{"formula": "S at the [1-10]-tilt Σ3 (112) coherent twin boundary in body-centered cubic Mo", "case": "substituted for Mo, areal solute concentration 8.22 atoms/nm²", "xc": "PBEsol + Landauer transport", "remark": "the same calculation in r2SCAN missed its lab check on pure metals' clean boundaries; the solute changed the boundary's structure; may not be converged", "RA_doped − RA_clean [fΩ m²]": 0.546, "ASR (area-specific resistance) [fΩ m²]": 1.19, "mean probability of electron backscattering at the interface [%]": 59.7, "G/A (Landauer) [×10¹⁵ S/m²]": 0.4999}
{"formula": "C-containing symmetric tilt CSL boundary Σ13 (320)[001] in fcc-Cu", "case": "interstitially segregated, 4.34 solute atoms per square nanometre", "xc": "r2SCAN + Landauer transport", "remark": "this method missed its lab check on pure metals' clean boundaries; may not be converged", "RA_doped − RA_clean [fΩ m²]": 0.522, "ASR (area-specific resistance) [fΩ m²]": 0.640, "mean probability of electron backscattering at the interface [%]": 42.7, "G/A (Landauer) [×10¹⁵ S/m²]": 0.6677}
{"formula": "interstitial-site C at the 22° asymmetric boundary joining (10 -9 -1 7) and (5 -11 6 7) grain surfaces in Ru (hcp)", "case": "site no. 2 of 101 in order of increasing energy from a machine-learning potential, 0.84 solutes per nm²", "xc": "LAK + Landauer transport", "remark": "the same calculation in r2SCAN missed its lab check on pure metals' clean boundaries; the solute changed the boundary's structure; may not be converged", "RA_doped − RA_clean [fΩ m²]": -0.021, "ASR (area-specific resistance) [fΩ m²]": 0.643, "mean electron reflectivity seen from the (10 -9 -1 7) grain [%]": 50.0, "mean electron reflectivity seen from the (5 -11 6 7) grain [%]": 51.2, "G/A (Landauer) [×10¹⁵ S/m²]": 0.7866}